Computed values

[optB86b-vdW] Zr2Ti3MoC6 (P4/mmm, no. 123): D(E) averaged from about 0.4 eV below to about 0.4 eV above EF = 0.339 states/eV per atom
[LDA] ordered Ta0.5Nb0.5S0.5Se1.5 (P3m1, no. 156) (remark: doubtful: it includes the strain energy of another functional's geometry): ΔHf = -0.94 eV atom⁻¹